r2SCAN+rVV10 run on non-crystalline As2Se3, reaction As-Se + HCl → As-Cl + H-Se of one molecule with one As-Se bond, one representative site, d(As–Se) = 2.42 Å, ∠As–Se–As = 100°, attacked As bound to 3 Se, leaving Se to 2 As (remark: a learned potential made the glass; a higher saddle may lie on the way) finished: zero-point correction to E_TS, with the free gas and the empty glass as reference = 0.04 eV
r2SCAN+rVV10 run on amorphous Zn2SiO4, reaction Si-O + H2 → Si-H + H-O of one molecule with one Si-O bond, at one 1.62 Å bond picked for a low transition state, with the attacked Si bonded to 4 O, and the leaving O to 1 Si and 2 Zn at angles of 120° and 141° to the bond (remark: a learned potential made the glass; other bonds change too; reducing the cations instead may be far more favourable; rough, as the saddle's unstable mode wasn't resolved; the attacked bond doesn't fully break) finished: zero-point correction to E_TS, with the free gas and the empty glass as reference = 0.21 eV
r2SCAN+rVV10 run on amorphous SiOₓ with x = 1.75 (modelled as Si40O70), reaction Si-O + HCl → Si-Cl + H-O of one molecule with one Si-O bond, at one 1.62 Å bond picked as typical, with the attacked Si bonded to 4 O, and the leaving O to 2 Si at an angle of 127° to the bond (remark: the glass is a bond-switching model; rough, as the saddle's unstable mode wasn't resolved) finished: zero-point correction to E_TS, with the free gas and the empty glass as reference = 0.09 eV
r2SCAN+rVV10 run on non-crystalline Ta2O5, reaction Ta-O + H2S → Ta-SH + H-O of one molecule with one Ta-O bond, one bond chosen for a low-lying TS, d(Ta–O) = 2.01 Å, ∠Ta–O–Ta = 100° and 141° from this bond, 5 O on the attacked Ta, 3 Ta on the leaving O (remark: a learned potential made the glass; rough, as the saddle's unstable mode wasn't resolved; the attacked bond doesn't fully break; the product is barely a minimum) finished: zero-point correction to E_TS, with the free gas and the empty glass as reference = 0.06 eV